DFT results

At the r2SCAN level, cadmium substituting for silver (site 1 of 2) in Sn2Cu3Ag3 in Pmm2 (-0.75% biaxial strain in the (100) plane (indexed on the ordered cell), 8.33% Cd doping) shows a density of states N(E) averaged over approximately E_F ± 0.4 eV of 0.263 states/eV per atom.
According to r2SCAN, a neutral interstitial oxygen atom in Si11C in Cm (36 atoms per supercell) has a density of states N(E) averaged over approximately E_F ± 0.4 eV of 0.060 states/eV per atom.
At the GFN1-xTB (tight binding) level, a neutral selenium vacancy (site 2 of 4) in MoNbS2Se2 in P3m1 (36 atoms per supercell) shows a density of states N(E) averaged over approximately E_F ± 0.4 eV of 0.567 states/eV per atom.
At the optB88-vdW level, SnPbSe2Te in R3m shows a density of states N(E) averaged over approximately E_F ± 0.4 eV of 0.474 states/eV per atom.
According to TPSS, nitrogen substituting for carbon (next to 1 Si) in GeSi2C2Sn in P3m1 (N doping level: 25%) (remark: doubtful) has a density of states N(E) averaged over approximately E_F ± 0.4 eV of 0.142 states/eV per atom.
According to PBE, a neutral silicon vacancy in AlYSi in Cmcm (36 atoms per supercell) has a density of states N(E) averaged over approximately E_F ± 0.4 eV of 0.338 states/eV per atom.
According to LDA, gold substituting for ruthenium (next to 3 Cu, 3 Mo and 6 Ru) in Cu2Ru3Mo in P-6m2 (Au doping level: 16.7%) has a density of states N(E) averaged over approximately E_F ± 0.4 eV of 0.936 states/eV per atom.
At the PBE level, WTi4C5 in R-3m shows a density of states N(E) averaged over approximately E_F ± 0.4 eV of 0.258 states/eV per atom.
According to PBEsol, phosphorus substituting for oxygen in iridium(IV) oxide (IrO2) in P4_2/mnm (1 out of 16) has a density of states N(E) averaged over approximately E_F ± 0.4 eV of 0.456 states/eV per atom.
According to MS2, a neutral tantalum vacancy in WTaC in P3m1 (27 atoms per supercell) has a density of states N(E) averaged over approximately E_F ± 0.4 eV of 0.426 states/eV per atom.
According to PBEsol, hafnium substituting for yttrium in Cu4AuY in F-43m (1 out of 4) has a density of states N(E) averaged over approximately E_F ± 0.4 eV of 0.478 states/eV per atom.
According to PBE, tantalum monophosphide (TaP) in P-6m2 (biaxially strained by -1.2% in the (0001) plane) has a density of states N(E) averaged over approximately E_F ± 0.4 eV of 0.168 states/eV per atom.
At the LDA level, C15 Mo2Hf shows a density of states N(E) averaged over approximately E_F ± 0.4 eV of 0.608 states/eV per atom.
At the optB88-vdW level, Nb3ZrC4 in R-3m shows a density of states N(E) averaged over approximately E_F ± 0.4 eV of 0.338 states/eV per atom.
According to r2SCAN, Al4CuRu in P4/mmm has a density of states N(E) averaged over approximately E_F ± 0.4 eV of 0.460 states/eV per atom.
According to PBEsol, a neutral interstitial hydrogen atom in MoTaC2 in P-6m2 (36 atoms per supercell) has a density of states N(E) averaged over approximately E_F ± 0.4 eV of 0.465 states/eV per atom.
According to r2SCAN, a neutral aluminum antisite on the niobium site in ordered Nb3Al0.5Ga0.5 in Pm-3 (32 atoms per supercell) has a density of states N(E) averaged over approximately E_F ± 0.4 eV of 0.966 states/eV per atom.
According to RPBE, CoPd3Ge2Si2 in Pm has a density of states N(E) averaged over approximately E_F ± 0.4 eV of 0.323 states/eV per atom.
According to r2SCAN, tantalum substituting for zirconium (site 1 of 2) in TiZr2HfSi4 in Pm (Ta doping level: 12.5%) has a density of states N(E) averaged over approximately E_F ± 0.4 eV of 0.313 states/eV per atom.
At the LDA level, phosphorus substituting for sulfur (next to 3 V) in VWS4 in P-6m2 (P doping level: 25%) shows a density of states N(E) averaged over approximately E_F ± 0.4 eV of 0.567 states/eV per atom, a total spin moment per cell of 0.000 μ_B and a largest on-site spin moment of 0.000 μ_B.
According to PBEsol, a neutral lattice vacancy in columbium (Nb) in I4/mmm (+1.5% biaxial strain in the (001) plane, 32-atom supercell) (remark: doubtful) has a density of states N(E) averaged over approximately E_F ± 0.4 eV of 1.234 states/eV per atom.
At the LDA level, TaVC2 in R-3m shows a density of states N(E) averaged over approximately E_F ± 0.4 eV of 0.417 states/eV per atom.
According to GFN1-xTB (tight binding), B6N3SbP2 in P31m has a density of states N(E) averaged over approximately E_F ± 0.4 eV of 0.199 states/eV per atom and a highest phonon frequency at q = 0 for the cell used in the calculation of 1042 1/cm.
According to PBEsol, NbTa3Si4C8 in I-4m2 has a density of states N(E) averaged over approximately E_F ± 0.4 eV of 0.512 states/eV per atom.